Computed values

SOGGA run on SrPt4ZnSb [P-1], neutral Pt vacancy (site 3 of 4), 42-atom cell finished: DOS near EF (about ±0.4 eV) = 0.376 states/eV per atom